DFT results

[HSE] CdRhSi2 (#129): density of states within about 0.2 eV of the Fermi level = 0.265 states/eV per atom